{"compound": "Y3BiO3", "space_group": "C2/m", "method": "DFT (PBEsol)", "cell volume per atom [Å³/atom]": 18.4}
{"compound": "HoRh2P2", "space_group": "P4/nmm", "method": "DFT (r2SCAN)", "cell volume per atom [Å³/atom]": 15.8}